Calculated properties

formula; space group; method; result
Y3Rh2Sn7; Cmmm; r²SCAN; "⟨q_Bader⟩(Y) 1.65 e; ⟨q_Bader⟩(Rh) -1.21 e; ⟨q_Bader⟩(Sn) -0.36 e"
monoclinic NaZnUN3; P2_1/m, monoclinic; r²SCAN; "principal EFG component Vzz at the Na site -1.00 ×10²¹ V/m²; EFG asymmetry (Na) 0.37; size of the Na NMR quadrupolar coupling CQ 2.53 MHz; highest Na NQR frequency 1.29 MHz; principal EFG component Vzz at the Zn site -12.8 ×10²¹ V/m²; EFG asymmetry (Zn) 0.27"
monoclinic Y2NiP; P2_1/m, monoclinic; r²SCAN; "Y 4d orbital occupancy per atom 2.1; centre of gravity of the occupied Y 4d states with respect to the Fermi energy -2.22 eV; Ni 3d orbital occupancy per atom 8.9; centre of gravity of the occupied Ni 3d states with respect to the Fermi energy -1.95 eV; P 3p orbital occupancy per atom 4.0; centre of gravity of the occupied P 3p states with respect to the Fermi energy -3.68 eV"
hexagonal EuZn5; P6/mmm, hexagonal; r²SCAN; "interband ε2 at 3 eV 17; interband ε2 at 5 eV 5.0"